Simulation summary

- Pb5SnSeS5 (Pm): HSE06 enthalpy of mixing ΔH<sub>mix</sub> from the P2/m end members Pb<sub>5</sub>SnS<sub>6</sub> and Pb<sub>5</sub>SnSe<sub>6</sub> 0.133 meV/atom